Computed values

| crystal | system | theory | remark | result |
|---|---|---|---|---|
| thermal ALD of Ni2Si on Ni-terminated δ-Ni2Si(100) (axes b < a < c) from Ni(CH2CHCH2)2, then SiCl4, then H2 | doses: 10 Pa for 2 s then 100 Pa for 10 s then 100 Pa for 10 s, with 5 s purges | a mean-field microkinetic model on RPBE//rev-vdW-DF2 (worse than guessing on published processes) | this model missed its lab check; growth from the precursor alone may be false; the precursor already loosens a ligand as it lands; the model has no sink for the precursor's carbon, so any that stays limits growth; unlimited, CVD-like growth from an endless supply of gas, off the film's composition, with solid C favoured | net Ni deposition per ALD cycle at 100 °C 9.2 atoms/nm²; net Si deposition per ALD cycle at 100 °C 0.00 atoms/nm²; net Ni deposition per ALD cycle at 200 °C 4000 atoms/nm²; net Si deposition per ALD cycle at 200 °C 0.00 atoms/nm²; net Ni deposition per ALD cycle at 300 °C 130000 atoms/nm²; net Si deposition per ALD cycle at 300 °C 0.00 atoms/nm² |
| thermal ALD of NiSi on Ni/Si-terminated NiSi(111) from NiCp2, then SiH4 | doses: 10 Pa for 2 s then 100 Pa for 10 s, with 5 s purges | a mean-field microkinetic model on optB88-vdW//rev-vdW-DF2 (worse than guessing on published processes) | this model missed its lab check; the model has no sink for the precursor's carbon, so any that stays limits growth; no growth of NiSi, with solid SiC favoured; that may be false, as this functional puts deposition too far uphill; not yet steady | net Ni deposition per ALD cycle at 100 °C 0.00 atoms/nm²; net Si deposition per ALD cycle at 100 °C 0.049 atoms/nm² |
| thermal ALD of NiSi2 on Si-terminated NiSi2(111) from Ni(acac)2, then Si2H6 | doses: 10 Pa for 2 s then 100 Pa for 10 s, with 5 s purges, acac: acetylacetonate | a mean-field microkinetic model on optB88-vdW//rev-vdW-DF2 (worse than guessing on published processes) | this model missed its lab check; the model has no sink for the precursor's carbon, so any that stays limits growth; saturation is unsure, as dense layers rebuild the surface; no growth of NiSi2, with solid SiO2 favoured; that may be false, as this functional puts deposition too far uphill | net Ni deposition per ALD cycle at 200 °C 0.00 atoms/nm²; net Si deposition per ALD cycle at 200 °C 0.00 atoms/nm²; net Ni deposition per ALD cycle at 300 °C 0.00 atoms/nm²; net Si deposition per ALD cycle at 300 °C 0.00 atoms/nm²; net Ni deposition per ALD cycle at 400 °C 0.00 atoms/nm²; net Si deposition per ALD cycle at 400 °C 0.00 atoms/nm² |